When the (C_O–C_O) defect complex in monoclinic zirconium(IV) oxide [P21/c] (charge 0, on the O site with 4 Zr at 2.15 to 2.27 Å and the O site with 3 Zr at 2.05 to 2.16 Å, atom: C with 1 C at 1.37 Å and 4 Zr at 2.16 to 2.52 Å, part of the defect) is calculated with r2SCAN ΔSCF (remark: such values missed their lab check; less sure, as charge may have moved towards the hole), the core-level C 1s binding-energy shift (relative to interstitial C at charge +4) is -9.33 eV and the final-state (screening) part of the C 1s shift (relative to interstitial C at charge +4) is -1.30 eV. We ran LAK on r2SCAN geometries on bulk InSb (F-43m) in which 1.56% of the antimony sites are occupied by silicon (impurity density 2.3×10²⁰ cm⁻³) (regular array of uncharged dopant atoms, r2SCAN+rVV10-optimized cell of the undoped host, spin-orbit effects omitted) (remark: the same calculation in HSE06 missed its lab check) and found that its rise of the absorption edge (undoped host with as many holes in rigid bands) is 0.270 eV, its optical effective mass (undoped host with as many holes in rigid bands) is 0.371 m_e and its unscreened plasma energy (undoped host with as many holes in rigid bands) is 0.916 eV. We ran DFT-LDA on polar Pca2₁ Hf0.25Zr0.75O2 containing Ba on 3.12% of cation sites together with compensating O-site vacancies on 1.56% of O sites (stress-free, one SQS (Zr24Hf7BaO63), homogeneous switching, polar layers become spacers and spacers become polar) (remark: the same calculation in r2SCAN+rVV10 missed its lab check; real films switch at far lower fields) and found that its intrinsic coercive field from the path's steepest slope (forward) is 10.4 MV/cm and its intrinsic coercive field from the path's steepest slope (backward) is 8.6 MV/cm. When randomly distributed substitutional Ge on Rh sites in elemental rhodium [Fm-3m] (defect-to-lattice-site ratio 2.9:100, frozen ions, orientationally averaged) is calculated with LDA + Kubo-Greenwood on PBEsol geometries, the residual resistivity is 10.3 μΩ cm and the residual resistivity per defect concentration is 3.6 μΩ cm per % of sites. We ran r2SCAN+rVV10 on GaN (wurtzite), Mg content 25% and Sn content 25% of cation sites (zero stress, one Ga24Mg12Sn12N48 SQS supercell, coherent switching path through the planar layered-hexagonal structure) (remark: this method missed its lab check; real films switch at far lower fields) and found that its intrinsic coercive field from the path's steepest slope (forward) is 27.8 MV/cm and its intrinsic coercive field from the path's steepest slope (backward) is 26.5 MV/cm. We ran r2SCAN meta-GGA on the defect pair of copper and off-center oxygen, each replacing one nickel atom, in nickel monoaluminide [Pm-3m] (CsCl structure, 108-atom host supercell) (remark: not checked against measurements; may include binding to the vacancy beside O) and found that its binding energy (of the most stable configuration found, positive if they attract) is 0.028 eV. We ran r2SCAN+rVV10 on the etch step *Ta + *OH + HF(g) → *Ta-F + H2O(g) (HF turning OH into H2O) on Ta2O5 (amorphous, OH surface density 4.7/nm²) (one Ta whose initial Ta–O distances are 1.90, 1.90, 1.90, 2.04, 2.09, 2.10 Å, in a 1.27 nm² cell) (remark: not checked against measurements; one patch of a glass that a learned potential made; the surface is metastable, as it has a lower form) and found that its reaction energy (from the separated reactants to the separated products) is 0.41 eV, its reaction energy (from the separated reactants to the separated products, at the best site found) is -0.57 eV and its reaction energy (from the separated reactants to the adsorbed products, before desorption) is -0.91 eV. We ran PBE0-D3(BJ)//ωB97X-D3(BJ) on the gas-phase dissociative ionization e⁻ + BMe2Ph → BMe2 + Ph⁺ + 2 e⁻ (remark: not checked against measurements) and found that its thermochemical threshold energy at 0 K is 13.07 eV. When interstitial F at the coincidence interface of Al-terminated θ-CuAl2(001) with Ti(0001) (one solute per 1.08 nm² of interface, lattice-matched at 3:15 surface cells with a 15° twist, mismatch strain of 0.1% and -3.6% taken up by Ti) is calculated with DFT (PBEsol) (remark: the same calculation in r2SCAN missed its lab check; an idealized interface, with no sites tried inside the Ti; the partner has distorted; may depend strongly on the coverage; the interface was relaxed in a higher electronic state; the conductor would break within itself first; the fracture surfaces are metastable), the Rice-Wang change in the work of separation per solute atom (negative if embrittling) (solute on the CuAl2 fracture surface) is -0.87 eV. We ran r2SCAN meta-GGA on sphalerite-type GaN with Zn and Ge occupying 4.17% and 4.17% of the cation sublattice, respectively (relaxed lattice parameters and positions (zero stress), one Ga44Zn2Ge2N48 SQS, no configurational averaging) (remark: the same calculation in HSE06 missed its lab check) and found that its calculated band gap (counting any defect levels) is 1.53 eV. We ran r2SCAN+rVV10 on Pca21 ZrO2 with Se replacing 6.25% of the anions (Zr32O60Se4 cell at zero stress, coherent polarization reversal along the Pbcm pathway, O ions moving across the cation planes) and found that its volume per cation site (at the transition state) is 35.19 Å³ and its calculated band gap (at the transition state) is 2.43 eV. We ran HSE06 ΔSCF on r2SCAN+rVV10 geometries on a C atom (in a molecule with no bond to the surface; bonded to 2 H, C and P; one of 3 alike) of intact adsorbed PEt3 on α-cristobalite SiO2(101) with 4.9 single silanols per nm² (coverage 0.61 per nm²) (remark: not checked against measurements) and found that its core-level C 1s binding-energy shift (relative to C bonded to 2 H, C and P in gaseous PEt3) is 0.17 eV. We ran HSE06 on r2SCAN geometries on an O atom (bonded to 1 In, 1 Ga and 1 Zn; 2.66 Å from the defect) at an O vacancy with one H 4.3 Å away (charge -1; as H on metal; the missing O was bonded to 2 In and 2 Zn; the metals nearest to the vacant site are In at 1.7 Å, Zn at 1.9 Å, Zn at 2.0 Å, Zn at 2.6 Å and Zn at 3.3 Å) in amorphous In-Ga-Zn oxide (In:Ga:Zn = 1:1:2) (remark: such values missed their lab check; a learned potential made the glass; it may ionize in a larger cell; metals trap two of the electrons, and in HSE06 such forms are almost never as stable as charge +1; includes a lasting rearrangement of the glass) and found that its quadrupole coupling C_Q of ¹⁷O is 5.00 MHz. We ran HSE06 hybrid DFT on Li on Mg's site in MgZnO2 [Pmc21] (an ordered alloy) (remark: a lower state may be missing; not checked against measurements) and found that its zero phonon line (electron capture at charge 0) is 3.08 eV, its relaxation energy (electron capture at charge 0) is 0.94 eV, its mean phonon energy (electron capture at charge 0) is 53 meV, its lower bound on the Huang Rhys factor (electron capture at charge 0) is 17.9, its classical barrier to nonradiative capture (electron capture at charge 0) is 1.21 eV and its emission peak if radiative (electron capture at charge 0) is 2.14 eV. When an O atom (bonded to 2 In and 2 Ga; 3.19 Å from the defect) at interstitial H (charge -1; as a hydroxyl; nearest metals In at 2.3 Å, Ga at 2.5 Å, Ga at 2.6 Å, Ga at 2.7 Å and Zn at 3.0 Å) in a-InGaZnO (In:Ga:Zn = 2:3:1) is calculated with HSE06 on r2SCAN geometries (remark: such values missed their lab check; a learned potential made the glass; metals trap two of the electrons, and in HSE06 such forms are almost never as stable as charge +1; includes a lasting rearrangement of the glass), the quadrupole coupling C_Q of ¹⁷O is 2.92 MHz. When an extra O atom in amorphous W36Si14N50 (in one cell, at the most stable site, with nearby atoms Si 1.67, W 2.20, W 2.51, W 2.58 Å away) is calculated with r2SCAN meta-GGA (remark: a learned potential made the glass), the vibrational frequency of O in the fixed host (lowest of three modes) is 326 cm⁻¹, the vibrational frequency of O in the fixed host (middle of three modes) is 361 cm⁻¹ and the vibrational frequency of O in the fixed host (highest of three modes) is 650 cm⁻¹. We ran r2SCAN with a full core hole on an O atom (neighbours Zn at 2.06 Å (which has 4 O), In at 2.17 Å (5 O), In at 2.18 Å (6 O), In at 2.18 Å (5 O); 3.25 Å from the defect) at an O vacancy (charge 0; the missing O was bonded to 3 In and 1 Zn; nearest metals In at 1.6 Å, Zn at 1.8 Å, In at 2.0 Å, In at 2.9 Å and In at 3.7 Å) in a-InZnO (In:Zn = 2:1) (remark: such values missed their lab check; a learned potential made the glass; includes a lasting rearrangement of the glass) and found that its shift of the onset of the O K-edge absorption (relative to the same atom without the defect) is -0.28 eV and its shift of the centroid of the O K-edge absorption (relative to the same atom without the defect) is -0.12 eV. We ran HSE06 on r2SCAN geometries on an O atom (bonded to 1 In and 2 Zn; 3.14 Å from the defect) at an O vacancy (charge +2; the missing O was bonded to 1 Ga and 3 Zn; nearest metals Zn at 2.2 Å, Ga at 2.2 Å, Zn at 2.2 Å, Zn at 2.6 Å and Ga at 3.2 Å) in a-InGaZnO (In:Ga:Zn = 2:1:3) (remark: such values missed their lab check; a learned potential made the glass; includes a lasting rearrangement of the glass) and found that its quadrupole coupling C_Q of ¹⁷O is 4.55 MHz. When an O atom (bonded to 1 In and 3 Zn; 2.42 Å from the defect) at an O vacancy holding two H (charge 0; as two H on metals; the missing O was bonded to 2 In, 1 Ga and 1 Zn; nearest metals Zn at 2.1 Å, Ga at 2.1 Å, In at 2.2 Å, In at 2.3 Å and In at 3.4 Å) in a-InGaZnO (In:Ga:Zn = 5:1:3) is calculated with LAK on r2SCAN geometries (remark: such values missed their lab check; a learned potential made the glass), the quadrupole coupling C_Q of ¹⁷O is -1.56 MHz. We ran PBEsol on HSE06 geometries on the (In_Sn–Sb_Sn) defect complex in tetragonal rutile tin(IV) oxide (charge +1, spin 1/2, about Cs symmetry, nucleus: Sn with 6 O at 2.01 to 2.17 Å, 2.17 Å from the atom with the most spin) and found that its net spin on the atom (in its Voronoi cell) is -0.005 electrons. We ran rev-vdW-DF2//r2SCAN+rVV10 on the reaction NH2* + MeOH → OMe* + NH3 (surface group's replacement) on amorphous Si2N2O with 1.7 NH2, 3.4 OH and 3.4 NH per nm² (1.18 nm² surface cell) (remark: not checked against measurements; a more strongly bound state lies off this path; one patch of a glass that a learned potential made; the gas binds more strongly elsewhere, from where a barrier would be higher) and found that its adsorption energy before reaction (negative if bound) is -0.76 eV. We ran LC-ωPBE-D3(BJ)/SMD//B3LYP-D4 with no outer waters on the aqueous conversion of [Cd(C2H7NO)2(H2O)2]²⁺ (distorted octahedral, singlet, ligand bound by 2 alcohol OH and 2 amine N, protonated at coordinated alcohol O ×2) to [Cd(C2H7NO)2(H2O)3]²⁺ (octahedral, singlet, ligand bound by 1 alcohol OH and 2 amine N, protonated at alcohol O and coordinated alcohol O) (balanced by liquid water; ligand, in any protonation state: ethanolamine) (remark: not checked against measurements) and found that its standard Gibbs energy change at 25 °C is 19.0 kJ/mol. We ran r2SCAN meta-GGA on an In atom (bonded to 6 O; 3.91 Å from the defect) at interstitial H (charge -1; as H on metal; nearest metals In at 1.8 Å, In at 2.3 Å, Ga at 2.4 Å, Ga at 2.6 Å and Ga at 2.9 Å) in amorphous In-Ga oxide (In:Ga = 3:1) (remark: such values missed their lab check, which had only other elements; a learned potential made the glass; it may ionize in a larger cell; usually not the lowest form at this charge; the sign means little, as η is near 1) and found that its quadrupole coupling C_Q of ¹¹⁵In is -171 MHz and its field-gradient asymmetry η is 1. We ran binary-encounter-Bethe (BEB) theory on G0W0 levels//ωB97X-D3(BJ) on gaseous In(O2CH)3 (name: tris(formato)indium) (remark: not checked against measurements) and found that its electron energy at the peak of the ionization cross section is 97 eV.